InGaZnO4 quenched into the amorphous state at 270 K ps⁻¹, Zn atom (neighbours O at 1.90, 2.00 and 2.04 Å; H at 1.66 Å; nearest metal Ga at 2.80 Å; 1.66 Å from the defect) at an O vacancy holding one H (charge -1; as H on metal; the missing O was bonded to 1 In and 3 Zn; nearest metals In at 1.6 Å, In at 1.8 Å, Zn at 2.0 Å, Zn at 3.6 Å and In at 3.9 Å) by HSE06 on r2SCAN geometries (remark: such values missed their lab check; a learned potential made the glass; metals trap two of the electrons, and in HSE06 such forms are almost never as stable as charge +1; includes a lasting rearrangement of the glass) → quadrupole coupling C_Q of ⁶⁷Zn -22.1 MHz, field-gradient asymmetry η 0.43